Simulation summary

Compound; Theory; Remark; Reaction energy (each species adsorbed separately) [eV]
SiI₂N(CH₃)₂(a) → SiIN(CH₃)₂(a) + I(a) on the Si-terminated (112) face of the tetragonal polymorph of WSi₂; optB88-vdW//rev-vdW-DF2; not checked against measurements; -0.28